At the LAK on r²SCAN geometries level, an O atom (bonded to 3 Ga at 1.85 to 1.99 Å) in InGaZnO4 (amorphous) (undefected host, quenched structure no. 2) (remark: such values missed their lab check; a learned potential made the glass) shows a ¹⁷O quadrupole coupling constant (C_Q) of -2.74 MHz.